Computed values

## Rb$_{2}$OsO$_{2}$F$_{4}$ (C2/m, #12), neutral vacant F site (Va$_{\mathrm{F}}$), 36-site supercell
r2SCAN results
mean outward relaxation of the nearest neighbours around the defect: 0.179 Å
largest displacement magnitude among host-lattice atoms: 1.191 Å

## Sr$_{3}$Sc$_{2}$Cu$_{2}$O$_{5}$Se$_{2}$ (I4/mmm, #139), neutral vacant Sc site (Va$_{\mathrm{Sc}}$), 28-site supercell
r2SCAN results
mean outward relaxation of the nearest neighbours around the defect: 0.092 Å
largest displacement magnitude among host-lattice atoms: 0.525 Å

## Sn$_{2}$Ge$_{2}$Si$_{3}$ (Cm, #8), neutral vacant Si site (Va$_{\mathrm{Si}}$) (site 6 of 6), 42-site supercell
r2SCAN results
remark: doubtful: a label or description may not fit the structure that was computed
mean outward relaxation of the nearest neighbours around the defect: -0.561 Å

## Mg3Cd2ZnSe6 (P3m1), neutral Cd vacancy (site 1 of 2), 48-atom cell
r2SCAN results
mean outward relaxation of the nearest neighbours around the defect: -0.194 Å
largest displacement magnitude among host-lattice atoms: 0.270 Å

## CdZn$_{3}$S$_{2}$Se$_{2}$ (R3m, #160), neutral vacant Se site (Va$_{\mathrm{Se}}$) (next to 1 Cd and 3 Zn), 32-site supercell
r2SCAN results
mean outward relaxation of the nearest neighbours around the defect: -0.231 Å
largest displacement magnitude among host-lattice atoms: 0.926 Å

## RuRhPt$_{6}$ (P4/mmm, #123), neutral Pt-on-Ru antisite defect (Pt$_{\mathrm{Ru}}$), 32-site supercell
r2SCAN results
mean outward relaxation of the nearest neighbours around the defect: 0.028 Å
largest displacement magnitude among host-lattice atoms: 0.042 Å

## LaMnRhGe$_{2}$ (I$\bar{4}$m2, #119), neutral Mn-on-Rh antisite defect (Mn$_{\mathrm{Rh}}$), 30-site supercell
PBEsol results
mean outward relaxation of the nearest neighbours around the defect: -0.072 Å
largest displacement magnitude among host-lattice atoms: 0.075 Å

## ScHfPtPd (F$\bar{4}$3m, #216), neutral Sc-on-Hf antisite defect (Sc$_{\mathrm{Hf}}$), 32-site supercell
r2SCAN results
mean outward relaxation of the nearest neighbours around the defect: 0.105 Å
largest displacement magnitude among host-lattice atoms: 0.120 Å

## LaNi$_{6}$Cu$_{6}$ (C2/m, #12), neutral vacant Cu site (Va$_{\mathrm{Cu}}$) (site 2 of 3), 26-site supercell
r2SCAN results
mean outward relaxation of the nearest neighbours around the defect: -0.014 Å
largest displacement magnitude among host-lattice atoms: 0.255 Å

## PbPdO$_{2}$ (Imma, #74), neutral vacant Pd site (Va$_{\mathrm{Pd}}$), 32-site supercell
r2SCAN results
mean outward relaxation of the nearest neighbours around the defect: 0.273 Å
largest displacement magnitude among host-lattice atoms: 0.299 Å

## Ag$_{2}$In$_{2}$GeSe$_{6}$ (Cc, #9), neutral vacant Ag site (Va$_{\mathrm{Ag}}$) (site 1 of 2), 44-site supercell
r2SCAN results
mean outward relaxation of the nearest neighbours around the defect: -0.059 Å
largest displacement magnitude among host-lattice atoms: 0.179 Å

## Li2PbGeSe4 (I-42m), neutral Ge-on-Li antisite, 32-atom cell
PBEsol results
mean outward relaxation of the nearest neighbours around the defect: -0.017 Å
largest displacement magnitude among host-lattice atoms: 0.573 Å

## Ga$_{2}$Al$_{2}$AsSb$_{3}$ (Pmm2, #25), neutral vacant Al site (Va$_{\mathrm{Al}}$), 32-site supercell
r2SCAN results
mean outward relaxation of the nearest neighbours around the defect: -0.255 Å
largest displacement magnitude among host-lattice atoms: 0.383 Å

## Li₂KRbSe₂ (P4mm, no. 99), neutral antisite K on the Rb sublattice, cell size N_atoms = 48
r2SCAN results
mean outward relaxation of the nearest neighbours around the defect: -0.026 Å
largest displacement magnitude among host-lattice atoms: 0.072 Å

## MnPt12In3 (P4/mmm), neutral In vacancy (site 1 of 2), 32-atom cell
PBEsol results
mean outward relaxation of the nearest neighbours around the defect: -0.061 Å
largest displacement magnitude among host-lattice atoms: 0.103 Å

## La$_{2}$Pt$_{4}$NiGa$_{3}$ (P$\bar{4}$m2, #115), neutral vacant Ga site (Va$_{\mathrm{Ga}}$) (5-fold site), 30-site supercell
r2SCAN results
mean outward relaxation of the nearest neighbours around the defect: -0.016 Å
largest displacement magnitude among host-lattice atoms: 0.443 Å

## Sc$_{3}$AlN$_{4}$ (P2/m, #10), neutral vacant N site (Va$_{\mathrm{N}}$) (site 6 of 6), 32-site supercell
r2SCAN results
mean outward relaxation of the nearest neighbours around the defect: 0.056 Å
largest displacement magnitude among host-lattice atoms: 0.071 Å

## Cu4Zn3 (I4/mmm), neutral Cu vacancy (next to 8 Cu and 6 Zn), 35-atom cell
r2SCAN results
mean outward relaxation of the nearest neighbours around the defect: -0.070 Å
largest displacement magnitude among host-lattice atoms: 0.212 Å

## NiCu$_{3}$ (C2/m, #12), neutral vacant Cu site (Va$_{\mathrm{Cu}}$) (site 1 of 3), 32-site supercell
r2SCAN results
mean outward relaxation of the nearest neighbours around the defect: -0.029 Å
largest displacement magnitude among host-lattice atoms: 0.046 Å

## SrPtIn$_{4}$ (P2$_{1}$/m, #11), neutral vacant Pt site (Va$_{\mathrm{Pt}}$), 24-site supercell
PBEsol results
mean outward relaxation of the nearest neighbours around the defect: -0.107 Å
largest displacement magnitude among host-lattice atoms: 0.424 Å

## La$_{3}$MnGaSe$_{7}$ (P6$_{3}$, #173), neutral Ga-on-La antisite defect (Ga$_{\mathrm{La}}$), 24-site supercell
PBEsol results
remark: not the ground state
mean outward relaxation of the nearest neighbours around the defect: -0.028 Å
largest displacement magnitude among host-lattice atoms: 0.260 Å

## VMo$_{2}$NbS$_{8}$ (Cm, #8), neutral vanadium-on-Mo antisite defect (site 1 of 2), 24-site supercell
rVV10 results
mean outward relaxation of the nearest neighbours around the defect: -0.040 Å
largest displacement magnitude among host-lattice atoms: 0.054 Å

## Co$_{2}$AuSn (Pmmm, #47), neutral vacant Co site (Va$_{\mathrm{Co}}$) (site 1 of 2), +1% biaxial strain in the (100) plane ({110} in the parent tetragonal cell), 32-atom supercell
PBEsol results
mean outward relaxation of the nearest neighbours around the defect: 0.003 Å
largest displacement magnitude among host-lattice atoms: 0.116 Å

## HfWMo2Si8 (Cmmm, no. 65), neutral Si vacancy (V_Si) (next to 1 Hf, 4 Mo and 5 Si), 24-atom simulation cell
r2SCAN results
mean outward relaxation of the nearest neighbours around the defect: 0.017 Å
largest displacement magnitude among host-lattice atoms: 0.124 Å

## TaNb$_{2}$MoS$_{8}$ (Pmm2, #25), neutral vacant S site (Va$_{\mathrm{S}}$) (site 3 of 4), 24-site supercell
r2SCAN+D3(BJ) results
mean outward relaxation of the nearest neighbours around the defect: 0.123 Å
largest displacement magnitude among host-lattice atoms: 0.365 Å

## CuMnTe2 (P-4m2), neutral Cu-on-Mn antisite, 32-atom cell
r2SCAN results
mean outward relaxation of the nearest neighbours around the defect: -0.107 Å
largest displacement magnitude among host-lattice atoms: 0.108 Å

## LaInAl (P31m), neutral In vacancy, 27-atom cell
r2SCAN results
mean outward relaxation of the nearest neighbours around the defect: 0.089 Å
largest displacement magnitude among host-lattice atoms: 0.147 Å

## Cs$_{2}$MgH$_{4}$ (I4/mmm, #139), neutral vacant H site (Va$_{\mathrm{H}}$) (6-fold site), 63-site supercell
r2SCAN results
mean outward relaxation of the nearest neighbours around the defect: 0.161 Å
largest displacement magnitude among host-lattice atoms: 0.161 Å

## HfTi$_{5}$C$_{3}$ (C2/m, #12), neutral vacant C site (Va$_{\mathrm{C}}$) (site 2 of 4), 36-site supercell
r2SCAN results
mean outward relaxation of the nearest neighbours around the defect: 0.004 Å
largest displacement magnitude among host-lattice atoms: 0.066 Å

## Sc$_{4}$ZrN$_{4}$ (I4/m, #87), neutral vacant Sc site (Va$_{\mathrm{Sc}}$), 36-site supercell
r2SCAN results
mean outward relaxation of the nearest neighbours around the defect: 0.141 Å
largest displacement magnitude among host-lattice atoms: 0.177 Å

## PbP$_{2}$O$_{6}$ (P2$_{1}$/c, #14), neutral vacant P site (Va$_{\mathrm{P}}$) (site 1 of 4), 72-site supercell
HSE06 results
mean outward relaxation of the nearest neighbours around the defect: -0.309 Å
largest displacement magnitude among host-lattice atoms: 1.552 Å

## Sr$_{3}$YPt$_{8}$ (Cm, #8), neutral vacant Sr site (Va$_{\mathrm{Sr}}$) (next to 12 Pt and 4 Sr), 36-site supercell
r2SCAN results
mean outward relaxation of the nearest neighbours around the defect: -0.043 Å
largest displacement magnitude among host-lattice atoms: 0.470 Å